{"compound": "amorphous indium gallium zinc oxide with an atomic ratio of In:Ga:Zn = 1:1:2", "system": "Zn atom (bonded to 4 O; 2.86 Å from the defect) at an O vacancy holding one H (charge -1; as H on metal; the missing O was bonded to 1 In, 1 Ga and 2 Zn; nearest metals In at 1.6 Å, Ga at 1.6 Å, Zn at 2.5 Å, Ga at 2.9 Å and Zn at 2.9 Å)", "method": "r2SCAN", "remark": "such values missed their lab check; a learned potential made the glass; metals trap two of the electrons, and in HSE06 such forms are almost never as stable as charge +1", "quadrupole coupling C_Q of ⁶⁷Zn [MHz]": -15.6, "field-gradient asymmetry η": 0.31}